Simulation summary

| Formula | Space group | System | Theory | Remark | Result |
|---|---|---|---|---|---|
| cubic K4ICl3 | Pm-3m | - | r²SCAN | - | formation energy from the elements -2.09 eV per atom |
| Al4PtGe | - | slab model of the (101) surface, ~14 Å thick, indexed on the ordered crystal's axes | v2-sregTM | - | calculated VBM–CBM gap 0.00 eV |
| Ta3TiC4 | R-3m | - | GGA-PBEsol | - | formation energy from the elements -0.77 eV per atom |
| tetragonal Ga2MnCr3 | P4mm | neutral Ga_Mn center, 24-atom cell, μi = μi(pure element) | GGA-PBEsol | doubtful: the cells may be in different spin or electronic states, so their differences needn't come from the stated change | defect formation enthalpy ΔHf 1.67 eV |
| trigonal Pd2Ge | P31m | Cu_Pd center (11-fold site), site fraction 1/18 | HSE | - | mean density of states in a window of roughly ±0.4 eV centred on EF 0.157 states/eV per atom |
| YTaN2 | P63/mmc | Gd substituting for Y, 1 in 8 | GGA-PBEsol | - | unit cell dimension a 3.154 Å; lattice parameter c 11.01 Å; average distance from the dopant site to its 6 nearest neighbors 2.362 Å; relative change in mean atomic volume 0.258 % |
| CdHg3Se4 | I-42m | - | DFT-LDA | - | cell volume per atom 27.8 Å³/atom |
| cubic BiNiLa | F-43m | (1 1 0) surface, 4.7 Å slab | HSEsol | - | EA 2.43 eV |